Relaxed structures from a DFT study of these cases:
- HfCl4 adsorbed on a full inhibitor layer of 1-octanethiol (bound by OctSH → C8H17S* + ½ H2; 6.1 per nm²) on bare W(110)
- the reaction HfCl4 → HfCl3* + Cl* at a full inhibitor layer of 1-octanethiol (bound by OctSH → C8H17S* + ½ H2; 6.1 per nm²) on bare W(110)
- the reaction [C8H17S]* + HfCl4 → Cl* + [C8H17S]HfCl3 at a full inhibitor layer of 1-octanethiol (bound by OctSH → C8H17S* + ½ H2; 6.1 per nm²) on bare W(110)
- HfCl4 adsorbed on a full inhibitor layer of 1-octanethiol (bound by OctSH → C8H17S* + ½ H2; 6.1 per nm²), less one molecule per cell, on bare W(110)
- the reaction HfCl4 → HfCl3* + Cl* at a full inhibitor layer of 1-octanethiol (bound by OctSH → C8H17S* + ½ H2; 6.1 per nm²), less one molecule per cell, on bare W(110)
- the reaction [C8H17S]* + HfCl4 → Cl* + [C8H17S]HfCl3* at a full inhibitor layer of 1-octanethiol (bound by OctSH → C8H17S* + ½ H2; 6.1 per nm²), less one molecule per cell, on bare W(110)

They can include metastable forms and reference structures, such as a clean host or a free molecule. Learned potentials proposed many of the starting structures, and made any amorphous part.

A slab (C72Cl4H153HfS9W84), relaxed in r2SCAN+rVV10 with the first 42 atoms held:
323
Lattice="12.9382 0 0 -5.9863 11.47 0 0 0 37.5" pbc="T T F"
W 3.862 0.273 6
W 11.586 0.819 6
W 6.373 1.365 6
W 1.159 1.912 6
W 8.883 2.458 6
W 3.669 3.004 6
W -1.545 3.55 6
W 6.179 4.096 6
W 0.965 4.643 6
W 8.69 5.189 6
W 3.476 5.735 6
W -1.738 6.281 6
W 5.986 6.827 6
W 0.772 7.374 6
W 8.497 7.92 6
W 3.283 8.466 6
W -1.931 9.012 6
W 5.793 9.558 6
W 0.579 10.104 6
W -4.635 10.651 6
W 3.09 11.197 6
W 0 0 8.235
W 7.724 0.546 8.235
W 2.51 1.092 8.235
W 10.235 1.639 8.235
W 5.021 2.185 8.235
W -0.193 2.731 8.235
W 7.531 3.277 8.235
W 2.317 3.823 8.235
W 10.042 4.37 8.235
W 4.828 4.916 8.235
W -0.386 5.462 8.235
W 7.338 6.008 8.235
W 2.124 6.554 8.235
W -3.09 7.101 8.235
W 4.635 7.647 8.235
W -0.579 8.193 8.235
W 7.145 8.739 8.235
W 1.931 9.285 8.235
W -3.283 9.832 8.235
W 4.441 10.378 8.235
W -0.772 10.924 8.235
W 3.696 2.994 10.435
W 5.98 6.815 10.437
W 8.503 7.9 10.442
W 3.265 8.457 10.44
W 5.802 9.566 10.421
W -4.625 10.662 10.447
W 3.863 0.279 10.484
W 11.589 0.837 10.5
W 6.387 1.354 10.507
W 1.151 1.917 10.484
W 8.869 2.446 10.528
W -1.567 3.532 10.521
W 6.178 4.095 10.467
W 0.965 4.651 10.451
W 8.689 5.188 10.509
W 3.463 5.738 10.454
W -1.746 6.303 10.453
W 0.774 7.375 10.463
W -1.932 9.014 10.505
W 0.576 10.119 10.466
W 3.106 11.207 10.47
W 7.11 8.765 12.512
W 5.038 2.217 12.637
W 2.39 3.814 12.59
W 10.089 4.466 12.65
W -0.393 5.489 12.611
W 4.593 7.642 12.598
W 1.894 9.205 12.616
W -3.321 9.819 12.596
W 4.417 10.337 12.558
W -0.026 0.053 12.692
W 2.553 1.123 12.662
W -0.119 2.847 12.717
W 4.859 4.924 12.677
W 7.302 6.002 12.66
W 2.13 6.523 12.708
W -0.576 8.192 12.659
W 7.706 0.437 12.762
W 7.555 3.275 12.75
W -0.778 10.961 12.83
W -3.145 7.123 12.851
W 10.237 1.632 12.958
S 0.994 4.531 14.384
S 12.099 1.441 14.502
S -2.632 11.158 14.486
S 9.198 3.198 14.577
S 5.529 3.581 14.631
S 2.917 8.03 14.552
Cl 3.472 11.346 14.58
Cl 7.344 9.964 14.655
S 6.382 0.41 14.797
S 8.052 6.931 14.769
S -1.677 7.814 14.759
Hf 5.789 8.043 15.037
H 1.387 9.837 15.665
H -0.31 6.077 15.751
H 1.126 2.771 15.904
H 3.496 3.066 15.866
H -2.004 5.706 15.916
H 1.097 7.314 15.881
H 4.74 1.814 16.036
H 2.49 6.202 16.035
C -1.271 6.505 16.015
C 4.546 2.882 16.105
C 0.728 3.767 16.09
C 2.163 7.235 16.08
H -0.289 10.027 16.145
C 0.668 10.547 16.067
H -0.359 3.724 16.167
H -2.179 9.622 16.203
H -3.874 10.032 16.202
C -2.874 10.46 16.193
C 11.832 1.177 16.343
H 8.871 1.565 16.281
C 8.685 2.638 16.318
H 7.606 2.794 16.282
H 9.269 5.571 16.306
C 8.291 6.028 16.348
H 11.025 0.45 16.351
H 7.526 5.251 16.374
Cl 5.131 6.249 16.434
H 11.46 2.139 16.683
H -5.502 11.277 16.662
Cl 5.355 9.511 16.979
H 0.856 1.439 17.123
C 0.078 0.686 17.15
H 2.416 4.471 17.231
H 7.445 7.82 17.216
H 3.688 8.11 17.244
H 2.723 0.811 17.289
C 1.33 4.39 17.325
C 2.628 7.937 17.332
H 4.361 0.222 17.431
C 4.988 3.469 17.44
H 6.059 3.703 17.403
C -1.247 7.163 17.391
H -1.976 7.978 17.407
H 2.183 8.926 17.393
C 1.093 11.148 17.408
C -2.666 11.371 17.374
H 6.749 0.723 17.455
H 0.948 5.402 17.46
C 8.138 7.019 17.498
H -0.276 7.652 17.532
H 2.19 11.179 17.46
C 9.29 3.25 17.567
H 10.38 3.162 17.591
H 9.075 4.31 17.623
H 4.501 4.428 17.581
H -3.847 7.523 17.682
H 10.595 0.123 18.458
H 1.51 2.599 18.516
H -2.567 5.885 18.519
H 2.876 6.187 18.544
H -4.083 10.231 18.521
C 12.727 0.308 18.634
H -0.086 3.309 18.552
C 0.985 3.557 18.565
H -0.896 5.38 18.588
H 6.594 6.039 18.61
C -1.542 6.263 18.589
C 2.452 7.19 18.644
H 0.837 9.365 18.623
H -0.547 10.413 18.593
C 0.544 10.418 18.635
C -3.056 10.591 18.631
H 5.26 1.73 18.726
C 4.712 2.678 18.711
H -2.442 9.685 18.69
H 6.971 10.718 18.749
H 8.913 1.519 18.813
H 3.651 2.417 18.768
C 8.705 2.591 18.819
H 7.614 2.685 18.793
C 7.613 6.4 18.782
H 1.394 7.058 18.896
H 8.208 5.524 19.047
C 11.321 0.502 19.182
H 0.489 0.849 19.275
H 11.112 1.567 19.32
H 4.237 7.931 19.587
H 7.025 8.25 19.72
C 3.159 7.898 19.795
H -1.949 7.96 19.842
H 2.835 8.945 19.843
H 2.51 0.832 19.872
C 5.087 3.511 19.938
H 6.16 3.737 19.917
C 1.325 4.224 19.889
H 4.589 4.488 19.871
H 0.873 5.22 19.932
C -1.37 7.029 19.898
C -2.919 11.36 19.934
H 6.636 0.605 20.011
H 2.407 4.383 19.952
H -0.325 7.347 19.995
C 7.631 7.365 19.957
C 0.993 11.034 19.953
H 2.088 11.085 19.974
H 4.114 0.179 20.083
C 9.232 3.213 20.107
H 10.33 3.212 20.104
H 8.95 4.269 20.147
H 8.656 7.73 20.109
H 5.473 10.197 20.389
C 5.11 11.228 20.501
H 4.032 11.136 20.676
H -0.224 3.257 21.024
H -4.47 10.346 21.032
H 1.311 2.421 21.074
C 0.86 3.422 21.094
H -2.859 6.079 21.133
H 3.321 6.207 21.119
C 2.898 7.22 21.132
H 0.909 9.248 21.15
H -0.586 10.152 21.128
C -3.401 10.571 21.142
H -1.298 5.285 21.167
C -1.779 6.271 21.153
H 6.053 6.535 21.171
C 7.134 6.713 21.24
H -2.896 9.597 21.164
C 0.504 10.267 21.175
H 5.219 1.869 21.321
H 7.633 2.49 21.35
H 3.652 2.639 21.28
C 4.728 2.849 21.259
H 7.59 5.718 21.335
H 1.815 7.082 21.258
H 9.065 1.488 21.388
C 8.729 2.53 21.37
H -0.132 0.407 21.68
C 11.712 0.387 21.749
H 11.395 1.435 21.818
C 3.433 7.975 22.338
H 4.522 8.088 22.254
H 3.027 8.994 22.337
H 2.322 0.792 22.449
C 1.185 4.101 22.418
H 4.616 4.652 22.436
H 0.743 5.105 22.431
C -1.42 7.029 22.426
H -1.866 8.031 22.39
H 6.989 8.508 22.421
H 6.455 0.476 22.524
C 5.101 3.668 22.488
H 6.18 3.872 22.486
H 2.269 4.254 22.493
H -0.334 7.195 22.454
C 7.454 7.516 22.491
H 8.536 7.699 22.53
C 0.886 10.931 22.491
H 1.976 11.063 22.531
C -3.153 11.291 22.46
H 3.902 0.053 22.552
C 9.184 3.237 22.639
H 10.28 3.307 22.646
H 8.825 4.274 22.625
H 5.664 10.088 22.971
H 4.207 11.044 23.026
C 5.302 11.121 23.017
H -0.389 3.179 23.546
H 1.123 2.309 23.597
C 0.696 3.318 23.626
H -4.678 10.296 23.596
H -1.436 5.316 23.721
H -2.945 6.197 23.691
C -1.857 6.328 23.705
H 3.535 6.294 23.674
H 5.927 6.67 23.744
H 2.005 7.131 23.703
C 3.089 7.295 23.657
H 0.882 9.159 23.702
H -3.121 9.513 23.66
H -0.653 9.992 23.66
C 0.429 10.157 23.719
C -3.605 10.497 23.676
H 5.195 1.989 23.822
H 3.637 2.774 23.783
C 4.715 2.975 23.789
H 7.453 5.826 23.812
C 7.01 6.829 23.774
H 9.081 1.527 23.935
H 7.619 2.482 23.902
C 8.713 2.559 23.917
C 11.755 0.3 24.311
H -0.095 0.376 24.351
H 11.354 1.311 24.411
C 3.541 8.087 24.875
H 4.622 8.247 24.862
H 3.066 9.071 24.896
H 2.213 0.708 25.042
C 5.088 3.767 25.035
C 1.034 3.983 24.952
H 4.599 4.745 25.042
H 0.589 4.979 25.016
C -1.444 7.077 24.965
H -0.359 7.21 25.005
C 7.391 7.602 25.029
H -1.891 8.075 24.996
H 6.97 8.612 25.014
C 0.772 10.859 25.026
C -3.299 11.193 24.994
H 6.266 0.363 25.091
H 6.166 3.943 25.082
H 2.115 4.1 25.068
H 8.477 7.706 25.111
H 1.848 11.037 25.106
H -2.223 11.345 25.115
C 9.163 3.29 25.174
H 10.254 3.358 25.219
H 8.776 4.313 25.195
H 5.442 11.196 25.182
H 0.669 3.399 25.8
H 3.29 7.576 25.807
H -3.654 10.613 25.849
H 4.794 3.241 25.946
H -1.75 6.545 25.868
H 7.032 7.105 25.933
H 0.464 10.27 25.893
H 8.822 2.785 26.08

A slab (C72Cl4H153HfS9W84), relaxed in r2SCAN+rVV10 with the first 42 atoms held:
323
Lattice="12.9382 0 0 -5.9863 11.47 0 0 0 37.5" pbc="T T F"
W 3.862 0.273 6
W 11.586 0.819 6
W 6.373 1.365 6
W 1.159 1.912 6
W 8.883 2.458 6
W 3.669 3.004 6
W -1.545 3.55 6
W 6.179 4.096 6
W 0.965 4.643 6
W 8.69 5.189 6
W 3.476 5.735 6
W -1.738 6.281 6
W 5.986 6.827 6
W 0.772 7.374 6
W 8.497 7.92 6
W 3.283 8.466 6
W -1.931 9.012 6
W 5.793 9.558 6
W 0.579 10.104 6
W -4.635 10.651 6
W 3.09 11.197 6
W 0 0 8.235
W 7.724 0.546 8.235
W 2.51 1.092 8.235
W 10.235 1.639 8.235
W 5.021 2.185 8.235
W -0.193 2.731 8.235
W 7.531 3.277 8.235
W 2.317 3.823 8.235
W 10.042 4.37 8.235
W 4.828 4.916 8.235
W -0.386 5.462 8.235
W 7.338 6.008 8.235
W 2.124 6.554 8.235
W -3.09 7.101 8.235
W 4.635 7.647 8.235
W -0.579 8.193 8.235
W 7.145 8.739 8.235
W 1.931 9.285 8.235
W -3.283 9.832 8.235
W 4.441 10.378 8.235
W -0.772 10.924 8.235
W 3.694 2.995 10.429
W 5.979 6.822 10.438
W 3.262 8.458 10.441
W 5.803 9.561 10.426
W -4.628 10.654 10.447
W 3.859 0.274 10.48
W 11.593 0.83 10.502
W 6.386 1.351 10.503
W 1.152 1.916 10.486
W 8.872 2.445 10.521
W -1.558 3.53 10.516
W 6.181 4.097 10.463
W 0.968 4.654 10.452
W 8.688 5.189 10.5
W 3.462 5.741 10.45
W -1.744 6.305 10.453
W 0.775 7.375 10.466
W 8.498 7.9 10.451
W -1.931 9.016 10.506
W 0.574 10.119 10.473
W 3.104 11.204 10.473
W 5.029 2.204 12.61
W 2.395 3.816 12.595
W 10.106 4.483 12.633
W -0.383 5.489 12.619
W 4.598 7.641 12.601
W 7.096 8.781 12.559
W 1.888 9.205 12.627
W -3.331 9.81 12.587
W 4.408 10.328 12.558
W 12.907 0.031 12.694
W 2.549 1.123 12.66
W -0.105 2.845 12.707
W 7.554 3.274 12.741
W 4.863 4.931 12.662
W 7.304 6.016 12.654
W 2.137 6.525 12.719
W -0.581 8.192 12.66
W 7.682 0.44 12.774
W -3.148 7.123 12.848
W 10.231 1.621 12.915
W -0.784 10.966 12.862
S 1.023 4.555 14.399
S 12.06 1.42 14.481
S 9.265 3.222 14.489
S 5.593 3.572 14.542
S -2.669 11.156 14.484
S 2.883 8.029 14.59
Cl 3.438 11.366 14.561
S -1.726 7.887 14.749
S 6.37 0.468 14.834
S 8.029 6.846 14.811
Cl 7.211 9.878 14.792
Hf 5.722 7.854 15.09
H 1.332 9.861 15.654
H 4.16 2.025 15.76
H -0.541 6.011 15.779
H 1.011 7.196 15.759
H 1.398 2.822 15.934
C 4.581 2.992 16.026
H -2.274 5.892 15.967
C -1.435 6.577 16.031
H 5.539 11.168 16.003
H 3.789 3.737 16.067
C 0.865 3.755 16.116
C 2.043 7.272 16.095
C 0.771 10.66 16.133
C 11.809 0.725 16.196
H -0.207 3.561 16.167
H 2.491 6.288 16.151
H -2.213 9.671 16.221
C -2.866 10.542 16.23
H 9.025 1.704 16.258
C 9.026 2.792 16.287
H 7.343 5.118 16.29
H 9.1 5.284 16.263
C 8.17 5.824 16.321
H -3.889 10.176 16.307
H 0.973 0.596 16.406
H -0.2 10.247 16.416
H 8.004 3.112 16.482
Cl 5.018 5.998 16.455
H 10.953 1.238 16.618
C 0.111 0.824 17.038
Cl 5.162 9.144 17.132
H 7.528 0.88 17.241
H 11.003 3.016 17.183
H 6.21 3.713 17.227
H 2.852 8.924 17.213
H 4.456 0.425 17.251
C 5.423 2.957 17.294
H 2.426 4.657 17.311
H 7.334 7.529 17.341
C 1.498 11.265 17.348
H 2.765 0.839 17.432
H 0.225 1.852 17.352
H 5.928 1.99 17.36
C 9.965 3.298 17.372
H 9.962 4.382 17.444
C 1.354 4.457 17.366
C -1.329 7.286 17.373
H -0.384 7.832 17.399
H -2.103 8.055 17.428
C 2.2 8.072 17.384
H 2.54 10.926 17.358
C -2.526 11.466 17.377
H 0.86 5.424 17.468
C 8.084 6.749 17.522
H 9.03 7.283 17.642
H 1.232 8.493 17.65
H 7.147 10.365 18.024
H 3.693 6.833 18.311
C -5.811 11.424 18.29
H 1.599 2.657 18.535
H -0.902 5.485 18.529
C 4.659 3.228 18.589
H -0.002 3.361 18.637
C 1.066 3.611 18.613
H 4.275 4.255 18.561
C -1.45 6.427 18.628
C 2.741 7.293 18.578
H -3.467 9.987 18.638
H 5.862 0.013 18.726
H 1.137 0.181 18.748
H 9.651 1.636 18.715
H 3.789 2.567 18.666
C 9.487 2.719 18.705
H 6.672 5.672 18.71
H -1.722 9.953 18.666
C -2.58 10.631 18.662
C 0.836 10.963 18.691
H 8.399 2.855 18.77
C 7.699 6.042 18.811
H -2.499 6.147 18.769
H 2.056 6.481 18.825
H 0.597 9.897 18.764
H 8.332 5.162 18.968
H 5.081 11.363 19.016
C 12.061 0.193 19.365
H 12.014 1.267 19.588
H 3.652 8.946 19.614
H 6.424 3.688 19.741
C 5.537 3.048 19.825
H 0.124 7.324 19.789
C 2.936 8.141 19.824
H -1.393 8.193 19.849
H 7.79 0.973 19.926
H 5.913 2.019 19.852
H 11.212 3.202 19.911
C 10.126 3.348 19.935
C 1.433 4.252 19.943
H 9.976 4.431 19.918
C -0.963 7.185 19.86
H 7.086 7.783 19.913
H 2.635 10.904 19.887
C 1.641 11.363 19.923
H 2.546 0.648 19.968
H 4.287 0.587 20.026
H 2.496 4.506 19.951
C 7.799 6.956 20.023
H 8.797 7.419 20.048
C -2.59 11.424 19.96
H 0.892 5.196 20.064
H 1.992 8.624 20.1
H 6.217 9.837 20.509
C 6.44 10.904 20.643
H 4.42 6.904 20.768
H -5.412 10.967 20.781
H 1.684 2.408 21.03
C 3.424 7.307 21
H 0.06 3.054 21.091
C 1.118 3.344 21.125
C 4.821 3.352 21.135
H 4.512 4.405 21.145
H 2.767 6.437 21.117
H -3.508 9.824 21.073
H 3.894 2.765 21.181
C 9.561 2.787 21.231
H 8.472 2.931 21.235
H -1.013 5.465 21.164
C -1.312 6.521 21.183
H -1.765 9.902 21.228
H 0.704 9.885 21.178
C -2.666 10.522 21.184
C 0.929 10.96 21.209
H -0.046 11.461 21.247
H 9.719 1.704 21.254
H 6.538 5.817 21.346
C 7.558 6.223 21.334
H -2.402 6.517 21.306
H 8.227 5.354 21.384
H 4.693 11.292 21.858
C 5.781 11.414 21.918
H 11.95 1.023 22.008
H 4.148 8.912 22.247
H 0.423 7.121 22.308
C 3.471 8.051 22.326
H 2.25 0.414 22.447
H 5.974 2.008 22.357
C 5.651 3.057 22.378
H 6.57 3.656 22.361
C -0.671 7.202 22.385
H -0.892 8.276 22.359
H -1.693 3.295 22.474
C 10.154 3.412 22.487
C 1.419 3.987 22.472
H 2.469 4.297 22.499
H 9.974 4.493 22.483
H 8.764 7.564 22.504
H 2.478 8.462 22.547
H 2.666 10.781 22.469
C -2.815 11.289 22.488
C 1.686 11.271 22.491
H 3.99 0.544 22.584
H 7.871 0.875 22.552
H 0.831 4.907 22.572
C 7.774 7.092 22.563
H 7.052 7.917 22.555
H 6.059 9.65 23.113
H 4.898 6.741 23.235
C 6.309 10.715 23.165
H -5.536 10.764 23.159
H 3.23 6.292 23.522
C 3.91 7.151 23.472
H 1.752 2.173 23.568
H 0.095 2.725 23.596
H -3.644 9.651 23.603
H 0.699 9.755 23.645
H 3.974 2.732 23.674
C 1.133 3.072 23.654
C 4.897 3.323 23.674
H 4.583 4.373 23.695
H -0.98 5.54 23.712
C -1.135 6.625 23.716
C -2.843 10.39 23.717
C 0.927 10.824 23.733
H 9.771 1.725 23.75
C 9.596 2.805 23.767
H 8.507 2.932 23.776
H -2.218 6.769 23.808
H -1.91 9.818 23.76
H -0.043 11.336 23.761
H 8.402 5.519 23.881
H 6.685 5.837 23.93
C 7.663 6.328 23.876
H 4.694 11.231 24.52
C 5.783 11.295 24.47
H 12.041 0.879 24.57
H 0.656 7.111 24.837
C 3.948 7.843 24.826
H 4.608 8.714 24.807
H 6.01 1.956 24.936
C 5.701 3.004 24.926
C -0.428 7.238 24.917
H 1.994 0.224 25.015
C 10.193 3.398 25.036
H 6.607 3.614 24.982
C 1.378 3.735 25.002
H -0.629 8.309 24.992
C 1.682 11.078 25.03
C -3.036 11.162 25.014
H 3.74 0.438 25.148
H 7.918 0.666 25.141
H -1.661 3.265 25.062
H 2.411 4.083 25.084
H 9.996 4.472 25.105
H 0.728 4.602 25.138
C 7.86 7.216 25.097
H 8.853 7.675 25.094
H 7.125 8.027 25.111
H 2.952 8.191 25.114
H 2.618 10.516 25.051
H 6.188 10.765 25.335
H 4.305 7.172 25.611
H 1.193 3.046 25.829
H 5.12 3.188 25.833
H 9.78 2.925 25.93
H -0.749 6.774 25.853
H -3.023 10.502 25.883
H 1.096 10.779 25.903
H 7.755 6.655 26.027

A slab (C72H153S9W84), relaxed in r2SCAN+rVV10 with the first 42 atoms held:
318
Lattice="12.9382 0 0 -5.9863 11.47 0 0 0 32.5" pbc="T T F"
W 3.862 0.273 6
W 11.586 0.819 6
W 6.373 1.365 6
W 1.159 1.912 6
W 8.883 2.458 6
W 3.669 3.004 6
W -1.545 3.55 6
W 6.179 4.096 6
W 0.965 4.643 6
W 8.69 5.189 6
W 3.476 5.735 6
W -1.738 6.281 6
W 5.986 6.827 6
W 0.772 7.374 6
W 8.497 7.92 6
W 3.283 8.466 6
W -1.931 9.012 6
W 5.793 9.558 6
W 0.579 10.104 6
W -4.635 10.651 6
W 3.09 11.197 6
W 0 0 8.235
W 7.724 0.546 8.235
W 2.51 1.092 8.235
W 10.235 1.639 8.235
W 5.021 2.185 8.235
W -0.193 2.731 8.235
W 7.531 3.277 8.235
W 2.317 3.823 8.235
W 10.042 4.37 8.235
W 4.828 4.916 8.235
W -0.386 5.462 8.235
W 7.338 6.008 8.235
W 2.124 6.554 8.235
W -3.09 7.101 8.235
W 4.635 7.647 8.235
W -0.579 8.193 8.235
W 7.145 8.739 8.235
W 1.931 9.285 8.235
W -3.283 9.832 8.235
W 4.441 10.378 8.235
W -0.772 10.924 8.235
W 6.156 4.099 10.439
W 3.856 0.275 10.475
W 11.595 0.812 10.458
W 6.374 1.36 10.483
W 1.156 1.919 10.46
W 8.874 2.456 10.472
W 3.677 2.999 10.466
W -1.555 3.541 10.486
W 0.966 4.647 10.47
W 8.693 5.189 10.468
W 3.47 5.743 10.459
W -1.737 6.294 10.473
W 5.991 6.829 10.457
W 0.779 7.378 10.464
W 8.5 7.919 10.484
W 3.289 8.472 10.469
W -1.931 9.005 10.486
W 5.795 9.559 10.466
W 0.577 10.119 10.467
W -4.621 10.646 10.468
W 3.109 11.207 10.483
W -0.006 0.009 12.626
W -0.185 2.739 12.628
W 7.533 3.3 12.606
W 2.316 3.834 12.646
W 10.091 4.443 12.638
W 7.331 5.989 12.618
W 2.134 6.55 12.63
W 4.633 7.645 12.639
W 1.952 9.287 12.642
W 7.711 0.507 12.698
W 2.507 1.099 12.671
W 5.007 2.196 12.683
W 4.836 4.911 12.666
W -0.354 5.466 12.664
W -3.093 7.108 12.738
W -0.565 8.197 12.67
W 7.145 8.742 12.67
W -3.282 9.852 12.668
W 4.447 10.379 12.651
W -0.759 10.942 12.684
W 10.252 1.632 12.763
S 9.102 3.052 14.388
S 11.403 0.282 14.516
S 0.715 4.156 14.495
S 3.005 8.023 14.47
S 7.749 7.349 14.607
S 6.362 0.362 14.704
S 5.322 3.637 14.68
S -1.904 8.084 14.685
S -2.961 11.275 14.682
H 3.219 2.82 15.62
H 5.644 6.728 15.648
H -1.175 5.999 15.737
H 0.974 9.675 15.674
H -5.131 10.861 15.731
H 2.732 6.057 15.84
H 0.699 2.179 15.879
H -0.897 2.963 15.86
H 6.897 5.506 15.894
C 6.689 6.578 15.937
H 1.286 7.086 15.88
H -3.986 9.524 15.945
H 5.364 9.768 15.872
H 3.795 10.603 15.907
C 0.176 3.135 15.981
C 4.058 3.389 16.027
C -1.848 6.807 16.034
C 2.376 7.082 15.965
C -4.102 10.61 15.995
C 0.441 10.555 16.045
C 4.876 10.739 16.001
H 7.613 2.531 16.125
C 8.704 2.599 16.134
H -2.865 6.409 16.084
H -0.608 10.28 16.191
H 9.109 1.594 16.253
H 3.719 4.396 16.285
H 4.82 1.65 17.028
H 8.772 4.541 17.068
C 4.709 2.721 17.227
C 9.194 3.54 17.214
H 10.283 3.652 17.172
C 2.872 7.721 17.246
H 3.965 7.812 17.212
H 12.342 0.166 17.274
H 5.724 3.124 17.348
C 0.512 3.856 17.272
H 1.587 4.064 17.303
H 0.015 4.833 17.285
C 7.035 7.158 17.291
C -1.454 7.501 17.328
H -0.369 7.657 17.348
H 6.706 8.203 17.346
H -1.894 8.506 17.34
H 2.485 8.744 17.314
C -3.665 11.147 17.346
C 1.038 11.147 17.315
H 2.133 11.083 17.282
C 5.28 11.431 17.289
H 6.791 0.746 17.363
H 10.78 0.941 17.352
H 8.126 7.184 17.404
H -2.568 11.172 17.381
H 1.999 0.72 17.451
H 6.789 5.318 18.386
H 2.897 5.928 18.437
H 5.349 6.318 18.364
H -3.792 9.296 18.439
H 0.608 2.084 18.499
H 2.948 2.499 18.463
H -0.962 2.849 18.489
C 3.945 2.952 18.525
C 0.114 3.064 18.515
C 6.443 6.359 18.451
H 1.375 6.783 18.486
C 2.462 6.934 18.487
H 5.453 9.649 18.492
H -5.255 10.251 18.515
C -4.162 10.325 18.532
H 3.863 10.37 18.523
C 4.932 10.613 18.53
H 9.123 1.932 18.639
H 7.669 2.893 18.582
C 8.763 2.967 18.565
H -1.53 5.736 18.581
H -2.997 6.686 18.579
C -1.902 6.768 18.585
H 0.7 9.415 18.575
C 0.517 10.496 18.591
H -0.575 10.608 18.621
H 3.785 4.031 18.652
H 4.776 1.335 19.687
H 12.333 0.127 19.823
H 6.975 0.72 19.831
C 4.663 2.424 19.76
H 5.68 2.838 19.788
C 9.228 3.733 19.795
C 0.463 3.782 19.812
H 10.32 3.835 19.781
H 1.537 4.001 19.828
H -0.038 4.758 19.836
H 8.831 4.756 19.774
C 6.836 6.946 19.8
H 7.93 7.022 19.85
C 2.88 7.607 19.788
H 3.967 7.757 19.792
H -1.784 8.52 19.829
H 2.442 8.612 19.831
H 2.209 10.94 19.848
C 5.281 11.334 19.825
H 1.906 0.476 19.937
H 10.73 0.821 19.862
C -1.452 7.473 19.857
H -0.355 7.515 19.877
H 6.47 7.978 19.863
C -3.709 10.915 19.86
H -2.614 10.996 19.862
C 1.123 11.103 19.85
H 0.602 2.02 21.041
H 2.939 2.34 21.045
H -0.981 2.756 21.042
H 6.715 5.129 20.954
H 2.923 5.828 20.999
H 5.242 6.081 20.967
C 6.336 6.159 21.004
H 1.383 6.652 21.006
C 2.467 6.827 21.028
H -3.761 9.107 21.033
H 5.504 9.575 21.046
H 9.173 2.001 21.067
C 3.943 2.783 21.052
H 7.7 2.938 21.081
C 0.091 2.992 21.06
C 8.794 3.032 21.077
H 3.795 3.87 21.083
H -1.658 5.756 21.136
H -3.053 6.807 21.131
C -1.955 6.813 21.132
H 0.632 9.451 21.143
H 7.692 10.032 21.085
C -4.154 10.131 21.087
H 3.897 10.253 21.069
C 0.531 10.544 21.136
C 4.959 10.527 21.074
H -0.551 10.737 21.147
H 4.824 1.269 22.306
C 4.672 2.355 22.317
H 5.675 2.804 22.326
C 6.756 6.794 22.324
H 7.85 6.898 22.344
C 2.841 7.515 22.333
H 12.337 0.058 22.378
H 1.898 0.344 22.421
H 7.054 0.743 22.385
H 10.729 0.743 22.391
C 0.435 3.712 22.356
C 9.242 3.716 22.36
H 10.334 3.824 22.357
H 1.504 3.955 22.365
H -0.088 4.678 22.387
H 8.845 4.739 22.393
C -1.452 7.481 22.403
H -0.354 7.486 22.399
H 3.925 7.686 22.361
H 6.366 7.82 22.371
H -1.749 8.538 22.408
H 2.382 8.511 22.364
C -3.708 10.784 22.389
H -2.613 10.873 22.396
H 2.24 10.917 22.388
C 1.162 11.121 22.395
C 5.286 11.26 22.367
H 6.709 5.009 23.518
H 2.883 5.735 23.531
H 5.211 5.916 23.534
H 1.339 6.544 23.527
H 0.606 1.943 23.561
H 9.21 1.938 23.565
H 2.952 2.261 23.594
H -0.982 2.663 23.59
C 3.931 2.753 23.585
H 7.721 2.845 23.6
C 0.087 2.908 23.602
C 8.811 2.958 23.609
H 3.731 3.829 23.552
C 6.302 6.027 23.557
C 2.419 6.727 23.566
H -3.769 9.019 23.614
H 5.504 9.51 23.593
H 7.688 9.945 23.627
C -4.159 10.042 23.639
H 3.894 10.176 23.593
C 4.952 10.457 23.617
H -1.654 5.748 23.654
H -3.046 6.798 23.669
C -1.949 6.803 23.672
H 0.609 9.476 23.664
C 0.552 10.571 23.677
H -0.52 10.807 23.692
H 4.877 1.347 24.937
C 4.683 2.419 24.864
H 5.649 2.932 24.895
C 0.44 3.623 24.899
C 9.246 3.628 24.904
H 10.333 3.733 24.949
H 1.511 3.836 24.948
C 6.724 6.704 24.854
H 7.811 6.819 24.902
C 2.78 7.416 24.874
C -1.44 7.459 24.947
H 3.858 7.581 24.946
H 6.292 7.705 24.933
C -3.718 10.734 24.922
C 1.216 11.108 24.938
C 5.261 11.199 24.909
H 1.864 0.278 24.982
H 7.153 0.729 24.972
H 10.678 0.661 24.972
H -0.086 4.579 24.979
H 8.817 4.63 24.99
H -0.347 7.428 24.996
H 2.294 8.392 24.952
H -1.739 8.51 24.995
H -2.628 10.818 24.967
H 2.271 10.829 24.976
H 6.321 11.461 24.968
H 6.409 6.135 25.731
H 2.474 6.822 25.738
H 4.119 2.715 25.751
H 0.176 3.023 25.773
H 8.931 3.054 25.779
H -1.825 6.96 25.839
H -4.047 10.19 25.81
H 5.016 10.598 25.787
H 0.737 10.723 25.841
